According to HSE06 on r²SCAN geometries, an In atom (bonded to 5 O at 2.05 to 2.33 Å) in reduced-density amorphous InGaZnO4 (ρ = 5.24 g cm⁻³) (defect-free quenched configuration #3) (remark: such values missed their lab check, which had only other elements; a learned potential made the glass; the sign means little, as η is near 1) has a quadrupole coupling constant C_Q of ¹¹⁵In of 206 MHz.
According to LAK on r²SCAN geometries, an In atom (bonded to 5 O; 2.69 Å from the defect) at interstitial H (charge +1; as a hydroxyl; nearest metals In at 2.6 Å, In at 2.7 Å, In at 2.7 Å, Zn at 2.9 Å and Ga at 3.0 Å) in In-Ga-Zn oxide (amorphous, 3:1:2 metal atomic ratio) (remark: such values missed their lab check, which had only other elements; a learned potential made the glass; the structure isn't a minimum in HSE06) has a quadrupole coupling constant C_Q of ¹¹⁵In of 201 MHz.